Within the study of a defect (r²SCAN, along one configuration coordinate), Tl on Pb's site in Pb3CdBr8 in P63mc is found to have a HR factor of the defect of 64.3 and a room-temperature linewidth of the acceptor emission band of 0.53 eV.
Within the study of a defect (r²SCAN, along one configuration coordinate), the P_S defect in Li4Zn3S5 in R3m is found to have a HR factor of the defect of 16.0.
Within the study of a defect (r²SCAN+rVV10, along one configuration coordinate), the Te_I defect in Rb2AsI5 in I4mm is found to have a HR factor of the defect of 31.0.
The As_Se defect in zinc blende BeSe was studied in the study of a defect (r²SCAN+rVV10, along one configuration coordinate), where its HR factor of the defect equals 7.2 and its room-temperature linewidth of the acceptor emission band equals 0.43 eV.
The P_S defect in HfS3 in P21/m was studied in the study of a defect (r²SCAN+rVV10, along one configuration coordinate), where its HR factor of the defect equals 9.4 and its room-temperature linewidth of the acceptor emission band equals 0.30 eV.
The Pd_Ag defect in AgPS in Pnma was studied in the study of a defect (r²SCAN, along one configuration coordinate), where its HR factor of the defect equals 4.7 and its room-temperature linewidth of the acceptor emission band equals 0.23 eV.
P on S's site in Zn3BeAlAsS4 in P21 was studied in the study of a defect (r²SCAN, along one configuration coordinate), where its HR factor of the defect equals 9.5 and its room-temperature linewidth of the acceptor emission band equals 0.33 eV.
The Pd_Ag defect in AgCdBeAlS4 in I-4 was studied in the study of a defect (r²SCAN+rVV10, along one configuration coordinate), where its HR factor of the defect equals 21.5 and its room-temperature linewidth of the acceptor emission band equals 0.42 eV.
Within the study of a defect (r²SCAN, along one configuration coordinate), the Al_Ti defect in TiGeO4 in Cmmm is found to have a HR factor of the defect of 15.0 and a room-temperature linewidth of the acceptor emission band of 0.65 eV.
Within the study of a defect (r²SCAN+rVV10, along one configuration coordinate), the P_S defect in LiCuGaAlS4 in P2221 is found to have a HR factor of the defect of 4.7.
The C_N defect in N2O in Pnma was studied in the study of a defect (r²SCAN+rVV10, along one configuration coordinate), where its HR factor of the defect equals 1.6 and its room-temperature linewidth of the acceptor emission band equals 0.49 eV.
The Li_Mg defect in CaMgAsI in R-3m was studied in the study of a defect (r²SCAN+rVV10, along one configuration coordinate), where its HR factor of the defect equals 12.2 and its room-temperature linewidth of the acceptor emission band equals 0.35 eV.
Within the study of a defect (r²SCAN, along one configuration coordinate), the P_S defect in ZnBeS2 in Pca21 is found to have a HR factor of the defect of 9.2 and a room-temperature linewidth of the acceptor emission band of 0.38 eV.